First-principles data

r2SCAN with semicore states gives an O atom (bonded to 1 In, 1 Ga and 1 Zn at 1.85 to 2.11 Å) in amorphous InGaZnO4 of low density (4.75 g/cm³) (defect-free, quenched sample 1) (remark: such values missed their lab check; a learned potential made the glass) a ¹⁷O quadrupole coupling constant (C_Q) of 5.85 MHz.